DFT results

fluorite-type Al2Pt [Fm-3m], -3.6% uniaxial strain along [001], other dimensions held | r2SCAN | N(E) within ~0.2 eV of E_F 0.369 states/eV per atom | mean Fermi velocity ⟨v_F⟩ 10.38 10⁵ m/s | total energy per atom referenced to zero strain 14.05 meV/atom | uniaxial normal stress (compression negative) -7.551 GPa
cubic FeV3 [Pm-3n], -2.25% biaxial strain in the (001) plane, other dimensions held | HSE06 | N(E) within ~0.2 eV of E_F 0.531 states/eV per atom | total energy per atom referenced to zero strain 24.75 meV/atom | mean in-plane stress σ_∥ (positive = tensile) -15.37 GPa
tetragonal Ti3Ta [I4/mmm], on the lattice of TaAl3 | LDA | N(E) within ~0.2 eV of E_F 1.456 states/eV per atom | mean Fermi velocity ⟨v_F⟩ 2.879 10⁵ m/s
orthorhombic Pd2Ti [Immm] | SCAN+rVV10 | N(E) within ~0.2 eV of E_F 0.476 states/eV per atom | mean Fermi velocity ⟨v_F⟩ 4.148 10⁵ m/s